Computed values

With HSE, we obtain for a (112̄0)-oriented surface of PbSn₂Se₂Te (P3m1) (4.3 Å thick film) a conduction band minimum below the vacuum level of 3.36 eV.